compound; system; method; remark; P 2p3/2 CLS relative to P coordinated to 3 Cl in an isolated PCl₃ molecule [eV]
hydroxylated (1̄11) face of monoclinic-phase HfO₂ bearing 2.3 terminal and 2.3 bridging OH groups per square nanometer; "P atom (in Cl2P; bonded to 2 Cl, and to O of the surface) of reacted PCl3 (split into Cl2P (on Hf and O) and Cl (on Hf)), at a coverage of 0.76/nm²"; HSE06 ΔSCF on r2SCAN+rVV10 geometries; "not checked against measurements; other products may be lower"; -1.90